Q: What does MACE-MPA-0 (machine-learned potential) give for ordered ThSi$_{0.75}$Ge$_{0.25}$Se (C2/m, monoclinic)?
A: The volume is 24 Å^3/atom.

Q: What does r2SCAN give for SnZnS2 (C2)?
A: The volume is 23 Å^3/atom.

Task: estimate the r2SCAN result for BaBe$_2$P$_2$ (P-3m1, trigonal).
Answer: volume 19 Å^3/atom

Q: What does PET-OMAD-S (machine-learned potential) give for HfAg (Pmma, orthorhombic)?
A: The volume is 19 Å^3/atom.

Task: estimate the HSE06 result for LaPd$_2$Si (R-3m, rhombohedral).
Answer: volume 20 Å^3/atom

Q: What does WC give for NiZnTe (F-43m, cubic)?
A: The volume is 17 Å^3/atom.

Task: estimate the r2SCAN result for Ti3Al5 (Cmmm).
Answer: volume 16 Å^3/atom

Q: What does PBEsol give for ordered ZnGePSb$_{0.5}$As$_{0.5}$ (P1, triclinic) (+0.8% equibiaxial strain in (001))?
A: The volume is 22 Å^3/atom.